{"compound": "2Ha-TaSe₂", "system": "uniaxial [112̄0] strain of -3%", "method": "HISS+SOC", "density of states within about 0.2 eV of the Fermi level [states/eV per atom]": 0.444}
{"compound": "Y₄Zn₃Ga", "space_group": "R3̄m, no. 166", "method": "mBEEF", "density of states within about 0.2 eV of the Fermi level [states/eV per atom]": 0.800}
{"compound": "Sc₅PSe₄", "space_group": "I4/m, no. 87", "system": "uniaxial [100] strain of -1.6%", "method": "r²SCAN", "density of states within about 0.2 eV of the Fermi level [states/eV per atom]": 0.468, "energy relative to the unstrained cell [meV/atom]": 2.439, "uniaxial stress, positive in tension [GPa]": -2.364}
{"compound": "MgSc2Fe", "space_group": "P4/mmm", "system": "-2% biaxial strain in the (001) plane", "method": "DFT-LDA", "remark": "doubtful", "density of states within about 0.2 eV of the Fermi level [states/eV per atom]": 0.512, "mean Fermi velocity [10⁵ m/s]": 3.818}
{"compound": "TaNbMo2", "space_group": "Pmmm", "method": "GGA-PBEsol", "density of states within about 0.2 eV of the Fermi level [states/eV per atom]": 0.648, "mean Fermi velocity [10⁵ m/s]": 7.017, "shear modulus (Hill average) [GPa]": 80.87, "Young's modulus (Hill average) [GPa]": 217.9, "Poisson's ratio (Hill average)": 0.347, "longitudinal speed of sound in a polycrystal [km/s]": 5.396}
{"compound": "HfCoCu₄", "space_group": "F4̄3m, no. 216", "method": "MS1", "density of states within about 0.2 eV of the Fermi level [states/eV per atom]": 0.590, "spin polarisation near the Fermi level [%]": -18.13, "largest spin moment on one atom [μB]": 1.721}
{"compound": "ScAgSi₂", "space_group": "P4/nmm, no. 129", "method": "GGA-PBEsol", "density of states within about 0.2 eV of the Fermi level [states/eV per atom]": 0.454, "shear modulus (Hill average) [GPa]": 54.65, "Young's modulus (Hill average) [GPa]": 139.0, "elastic constant C11 [GPa]": 166.0, "elastic constant C12 [GPa]": 99.84, "elastic constant C13 [GPa]": 60.57}
{"compound": "CaPdCuGa₂", "space_group": "I4̄m2, no. 119", "method": "WC", "density of states within about 0.2 eV of the Fermi level [states/eV per atom]": 0.449}
{"compound": "La₄PtCu₂Pd", "space_group": "Pmm2, no. 25", "method": "HSE12s", "density of states within about 0.2 eV of the Fermi level [states/eV per atom]": 0.798}
{"compound": "CeCu₂Si₂", "space_group": "I4/mmm, no. 139", "system": "P = 4 GPa", "method": "r²SCAN", "density of states within about 0.2 eV of the Fermi level [states/eV per atom]": 0.913}
{"compound": "Ir₃Si₂", "space_group": "P3̄m1, no. 164", "system": "ε_biax = +2% in the (0001) plane, all other strains zero", "method": "HSE", "density of states within about 0.2 eV of the Fermi level [states/eV per atom]": 0.175}
{"compound": "Zr₂NbGe₂", "space_group": "P4/mbm, no. 127", "method": "MS1", "density of states within about 0.2 eV of the Fermi level [states/eV per atom]": 0.471}